Calculated properties

r²SCAN predicts that Mg2Ga3 (space group P4/mbm) has a calculated Eg of 0.00 eV.